Calculated properties

At the r2SCAN meta-GGA level, CaFe2O4-type NaRu2O4 shows a ħω_p of 1.37 eV, a root-mean-square Fermi velocity of 1.68 ×10⁵ m/s, a product of resistivity and mean free path of 47.6 ×10⁻¹⁶ Ω m², a smallest principal plasma frequency of 0.34 eV, an ω_p,max of 2.31 eV and a figure of merit ρλ along the optimal transport axis of 16.8 ×10⁻¹⁶ Ω m². According to r2SCAN meta-GGA, Sc2InC in R-3m has a ħω_p of 3.74 eV, a root-mean-square Fermi velocity of 6.28 ×10⁵ m/s, a product of resistivity and mean free path of 25.8 ×10⁻¹⁶ Ω m², a smallest principal plasma frequency of 1.12 eV, an ω_p,max of 4.51 eV and a figure of merit ρλ along the optimal transport axis of 18.0 ×10⁻¹⁶ Ω m². At the r2SCAN meta-GGA level, TbCoGe in Pnma shows a ħω_p of 1.90 eV, a root-mean-square Fermi velocity of 1.68 ×10⁵ m/s, a product of resistivity and mean free path of 25.2 ×10⁻¹⁶ Ω m², a smallest principal plasma frequency of 1.82 eV, an ω_p,max of 1.99 eV and a figure of merit ρλ along the optimal transport axis of 24.0 ×10⁻¹⁶ Ω m². At the r2SCAN meta-GGA level, TcRh6Sn in P4/mmm shows a ħω_p of 4.79 eV, a root-mean-square Fermi velocity of 4.42 ×10⁵ m/s, a product of resistivity and mean free path of 9.87 ×10⁻¹⁶ Ω m², a smallest principal plasma frequency of 3.52 eV, an ω_p,max of 5.32 eV and a figure of merit ρλ along the optimal transport axis of 8.00 ×10⁻¹⁶ Ω m². At the r2SCAN meta-GGA level, Sc6Sn5 in Ibam shows a ħω_p of 1.50 eV, a root-mean-square Fermi velocity of 1.68 ×10⁵ m/s, a product of resistivity and mean free path of 41.8 ×10⁻¹⁶ Ω m², a smallest principal plasma frequency of 1.39 eV, an ω_p,max of 1.64 eV and a figure of merit ρλ along the optimal transport axis of 38.5 ×10⁻¹⁶ Ω m². According to r2SCAN meta-GGA, La2RuRh3Si4 in P-4m2 has a ħω_p of 3.56 eV, a root-mean-square Fermi velocity of 4.73 ×10⁵ m/s, a product of resistivity and mean free path of 19.1 ×10⁻¹⁶ Ω m², a smallest principal plasma frequency of 3.09 eV, an ω_p,max of 4.35 eV and a figure of merit ρλ along the optimal transport axis of 14.4 ×10⁻¹⁶ Ω m². According to r2SCAN meta-GGA, CaNi2P4 in I4/mmm has a ħω_p of 2.53 eV, a root-mean-square Fermi velocity of 4.01 ×10⁵ m/s, a product of resistivity and mean free path of 32.5 ×10⁻¹⁶ Ω m², a smallest principal plasma frequency of 2.21 eV, an ω_p,max of 2.68 eV and a figure of merit ρλ along the optimal transport axis of 31.4 ×10⁻¹⁶ Ω m². At the r2SCAN meta-GGA level, Zr2NbSn in P4/mmm shows a ħω_p of 4.02 eV, a root-mean-square Fermi velocity of 4.29 ×10⁵ m/s, a product of resistivity and mean free path of 13.8 ×10⁻¹⁶ Ω m², a smallest principal plasma frequency of 3.92 eV, an ω_p,max of 4.23 eV and a figure of merit ρλ along the optimal transport axis of 12.0 ×10⁻¹⁶ Ω m².